{"formula": "Cd₂Cu₂Cs₂SeS₃", "sg": "No. 8", "xc": "DFT (LDA)", "remark": "doubtful: the cell and its end members may not have kept one structure", "energy relative to the composition-weighted average of CsCuCdSe₂ and CsCuCdS₂ in their Cmme forms [meV per atom]": 1.575}
{"formula": "Cd₂Cu₂Cs₂Se₃S", "sg": "No. 8", "xc": "vdW-DF2", "remark": "doubtful: the cell and its end members may not have kept one structure", "energy relative to the composition-weighted average of CsCuCdSe₂ and CsCuCdS₂ in their Cmme forms [meV per atom]": 1.836}